Simulation summary

ordered Mg0.5Zn0.5O in P3m1 by r2SCAN => calculated energy gap 2.11 eV; vs lab value: Mg0.5Zn0.5O (alloy): band gap = 4.5 eV (film, metastable solid solution)